{"compound": "TiN(001)/m-HfO2(010)/TiN(001) stack with 3.7 extra O atoms per nm²", "system": "O atom (bonded to 1 Ti at 1.96 Å and 2 Hf at 2.02 to 2.04 Å; 0.1 Å from the defect's centre; 1.9 Å into the monoclinic HfO2(010) from the electrode's outer plane) at an O vacancy (2.0 Å into the monoclinic HfO2(010) from the electrode's outer plane) in a stack", "method": "r²SCAN ΔSCF", "remark": "atoms' shifts narrowly missed their lab check; one small model of the interface; includes a wider rearrangement of the stack; atoms move off their sites; the defect has rebonded away from its first site", "O 1s core-level shift relative to the same atom in the defect-free structure [eV]": -0.45}
{"compound": "amorphous phase of In-Ga-Zn-O with 1:1:2 cation stoichiometry", "system": "Ga atom (neighbours O at 1.83, 1.85, 1.86 and 1.97 Å; nearest metal Zn at 3.18 Å), defect-free, quenched sample 5", "method": "r²SCAN ΔSCF", "remark": "not checked against measurements; a learned potential made the glass", "core-electron binding energy shift ΔCEBE of Ga 2p from the Ga mean in the defect-free film [eV]": -0.06}